HSE06 on r²SCAN geometries run on amorphous InGaO_x (In/Ga = 2/1), O atom (bonded to 3 In; 3.92 Å from the defect) at interstitial H (charge -1; as H on metal; nearest metals Ga at 1.7 Å, In at 1.9 Å, Ga at 3.0 Å, In at 3.2 Å and In at 3.4 Å) (remark: such values missed their lab check; a learned potential made the glass; the structure isn't a minimum in HSE06; usually not the lowest form at this charge) finished: ¹⁷O quadrupole coupling constant (C_Q) = 2.85 MHz
LAK on r²SCAN geometries run on amorphous InGaZnO_x (In/Ga/Zn molar ratio 1/4/1), O atom (bonded to 1 In and 2 Ga at 1.83 to 2.20 Å), undefected host, quenched structure no. 3 (remark: such values missed their lab check; a learned potential made the glass) finished: ¹⁷O quadrupole coupling constant (C_Q) = 5.49 MHz
LAK on r²SCAN geometries run on amorphous InGaZnO_x (In/Ga/Zn molar ratio 2/3/1), O atom (bonded to 1 In and 2 Ga; 3.19 Å from the defect) at an O vacancy holding two H (charge +2; as one H on metal and a hydroxyl; the missing O was bonded to 2 In and 2 Ga; nearest metals Ga at 1.9 Å, Ga at 2.4 Å, In at 2.5 Å, In at 3.0 Å and In at 3.4 Å) (remark: such values missed their lab check; a learned potential made the glass) finished: ¹⁷O quadrupole coupling constant (C_Q) = 5.61 MHz
LAK on r²SCAN geometries run on amorphous In-Ga oxide (In:Ga = 1:2), O atom (bonded to 1 In and 2 Ga at 1.85 to 2.28 Å), defect-free, quenched sample 3 (remark: such values missed their lab check; a learned potential made the glass) finished: ¹⁷O quadrupole coupling constant (C_Q) = 2.87 MHz